Computed values

Ni2CuSn in Ama2, +2.4% biaxial strain in the (001) plane by DFT-PBE → electronic density of states near the Fermi level (within about 0.2 eV) 0.614 states/eV per atom
rhombohedral Zr5Al2C3 in #166 by DFT (LDA) → electronic density of states near the Fermi level (within about 0.2 eV) 0.285 states/eV per atom
cubic InAlO3 in #221 by RPBE → electronic density of states near the Fermi level (within about 0.2 eV) 0.268 states/eV per atom
ScBN2 in R-3m by DFT (LDA) (remark: doubtful) → electronic density of states near the Fermi level (within about 0.2 eV) 0.189 states/eV per atom